First-principles data

formula	symmetry	system	functional	result
L10 IrNb	-	Va_{Nb} (q = 0), Nb-rich conditions	DFT (r2SCAN)	unrelaxed formation energy 3.39 eV; change of net moment 0.0 μB
NbTl3Se4(100) surface	I-43m	terminated by 2 Se, with Tl3Nb beneath, from the bulk band edges	r2SCAN+rVV10	electron affinity 4.09 eV
Be2Sn2AsP3	C2	(001) surface, ending in half a plane of As over Sn, from the bulk band edges	hybrid DFT (HSE06)	ionization potential 5.02 eV
HfBaN2	P4/nmm	Al_{Hf}	r2SCAN with HSE06 band edges	transition level above valence band (0/-1) 0.71 eV; transition level below conduction band (0/-1) 1.57 eV